formula; symmetry; case; functional; result; expt.
HgVTeO6; C2/c; -; r²SCAN; "antiferromagnetic-to-paramagnetic transition temperature 15 K; mean-field ordering temperature 25 K; Curie–Weiss temperature -22 K; energy width of the spin-wave spectrum 14 meV; fastest spin-wave speed 8.5 km/s; lowest magnon velocity 2.0 km/s"; -
Sc8Fe2Pt; C2/m; -; r²SCAN; Fermi-level density of states 0.81 per eV per atom; -
ScPt2Sn2; P21/m; -; r²SCAN; C46 5.9 GPa; -
La4AgGa12; Im-3m; -; r²SCAN; ΔHf -0.6 eV atom⁻¹; -
C13H14Cl2N2Pb; P21/m; -; HSE; calculated band gap Eg 4.0 eV; -
Y6AuSe2S3; C2/m; -; r²SCAN; "plasma frequency ωp 2.37 eV; rms Fermi velocity ⟨v_F²⟩^(1/2) 3.60 ×10⁵ m/s; figure of merit ρ0λ 34.2 ×10⁻¹⁶ Ω m²; minimum plasma frequency 2.05 eV; maximum Drude plasma frequency 2.59 eV; product of resistivity and electron mean free path along the most favourable axis 28.1 ×10⁻¹⁶ Ω m²"; -
YNbCo2Sb2; Pmn21; -; r²SCAN; ΔHf -0.6 eV atom⁻¹; -
EuYCuSeS2; Cmcm; -; r²SCAN; "separation of the two highest valence bands in the VBM spin channel 0.00 eV; energy distance to the opposite-spin VBM 1.22 eV"; -
K5NaO2Se; P4/mmm; -; r²SCAN+rVV10 shifted to the HSE06 gap; "long-wavelength refractive index 1.74; optical dielectric constant 3.03; real part of the complex refractive index at 589 nm 2.02; optical anisotropy Δn in the long-wavelength limit 0.017; birefringence at 589 nm 0.024; threshold energy for direct absorption of 1 per micrometer 2.04 eV"; -
CaTaGe3; P63/mmc; -; r²SCAN; Fermi-level density of states 0.23 per eV per atom; -
K3Ta2AsS11; Cc; -; r²SCAN; calculated spin-orbit-corrected direct band-gap energy 2.19 eV; optical gap 2.21 eV (powder, electronic absorption spectroscopy)
lead dioxide (PbO2); I4/m; -; r²SCAN; ΔHf -0.9 eV atom⁻¹; PbO2 (tetragonal, P42/mnm): formation enthalpy -277 kJ/mol, or -0.957 eV/atom
beta-tellurium monoiodide; C2/m; -; r²SCAN shifted to the HSE06 gap + SOC; "long-wavelength refractive index 3.49; optical dielectric constant 12.2; real part of the complex refractive index at 589 nm 4.60; optical anisotropy Δn in the long-wavelength limit 0.575; birefringence at 589 nm 1.467; threshold energy for direct absorption of 1 per micrometer 1.39 eV"; TeI (α, P-1): electronic permittivity 12
RbY(NH2)4; C2/c; -; r²SCAN; "first-neighbor distance r(N–H) 1.02 angstrom; first-neighbor distance r(Y–N) 2.36 angstrom; first-neighbor distance r(Rb–N) 3.04 angstrom"; -
ScZr5N4; C2/m; -; r²SCAN; "principal EFG component Vzz at the Sc site -2.57 ×10²¹ V/m²; EFG asymmetry (Sc) 0.08; magnitude of the Sc quadrupole coupling constant 13.7 MHz; highest nuclear quadrupole resonance frequency of scandium 2.92 MHz"; -
Ni5Rh4; I4/mmm; -; r²SCAN; cell volume per atom 12 Å3/atom; -
Ni4Si; I4/m; -; r²SCAN; "C11 322 GPa; C12 195 GPa; C13 203 GPa; C33 296 GPa; C44 110 GPa; C66 94.9 GPa"; -
Na2MnCr2O6; C2/m; -; r²SCAN+U; "density of states effective mass for electrons 4.4 m_0; conduction band effective density of states Nc at 300 K 2.3e+20 per cm³; energy separation to the next conduction band of the same spin 0.13 eV; energy separation to the opposite-spin conduction band minimum 0.86 eV; hole effective mass 5.6 m_0; hole DOS effective mass 7.6 m_0"; -
CsKUCl6; P-31c; -; r²SCAN+U shifted to the HSE06 gap; "long-wavelength refractive index 1.56; optical dielectric constant 2.44; real part of the complex refractive index at 589 nm 1.58; optical anisotropy Δn in the long-wavelength limit 0.010; birefringence at 589 nm 0.011; Abbe number Vd 37"; -
TaAgAl2; P4/mmm; -; r²SCAN; "shear modulus of elasticity 78.8 GPa; E-modulus 200 GPa; Poisson ratio 0.27; mass density 8.85 g cm⁻³; B 146 GPa; elastic anisotropy (universal index) 0.16"; -
Ca2LaCu2GaO7; P1; -; r²SCAN+U; "first-neighbor distance r(Ga–O) 1.79 angstrom; first-neighbor distance r(Cu–O) 1.92 angstrom; first-neighbor distance r(Ca–O) 2.28 angstrom; first-neighbor distance r(La–O) 2.41 angstrom"; -
Zr6NiAl2; P-62m; -; r²SCAN; Fermi-level density of states 1.10 per eV per atom; -
C15 LuIr2; -; -; r²SCAN; "R at λ = 450 nm 65 %; R at λ = 550 nm 67 %; R at λ = 633 nm 65 %; R at λ = 650 nm 64 %"; -
Mg6AlO8; Fm-3m; -; r²SCAN; "saturation magnetization 0.079 T; spin polarization at the Fermi level -74 %"; -
LaPdZnGa2; I-4m2; -; r²SCAN; cell volume per atom 20 Å3/atom; -
Ca3Ni8In4; P63mc; -; r²SCAN; "average atomic basin volume of calcium from Bader analysis 14.2 Å³; average atomic basin volume of nickel from Bader analysis 15.6 Å³; average atomic basin volume of indium from Bader analysis 22.4 Å³"; -
SrCuBe2F8; C2/m; -; r²SCAN; ΔHf -3.3 eV atom⁻¹; -
Y2Sc2Si2O; I4/mmm; -; r²SCAN; "normalized volume derivative of the magnetic moment, (V/M)(dM/dV) 0.40; B 98.4 GPa"; -
CsNbF6; R-3; -; r²SCAN; energy separation between the two highest valence bands 0.00 eV; -
ScCoGa2; Pnma; -; r²SCAN; ρλ product along the least favorable axis 46.3 ×10⁻¹⁶ Ω m²; -
TiPd6Tl; P4/mmm; -; r²SCAN; "principal EFG component Vzz at the Ti site -0.09 ×10²¹ V/m²; EFG asymmetry (Ti) 0.00; magnitude of the Ti quadrupole coupling constant 0.537 MHz; highest nuclear quadrupole resonance frequency of titanium 0.115 MHz; principal EFG component Vzz at the Tl site 6.22 ×10²¹ V/m²; EFG asymmetry (Tl) 0.00"; -
SrIrGe; P4/nmm; 193Ir Mössbauer spectrum; r²SCAN+rVV10; Ir isomer shift relative to Ir metal -0.53 mm/s; -